DFT results

PBEsol run on LiIO3 [P63] (remark: of the electrons alone, at long wavelengths) finished: refractive index = 2.00, birefringence = 0.131 [measured: refractive index 1.86 (single crystal), size of the birefringence 0.1406 (α, single crystal, at 1060 nm)]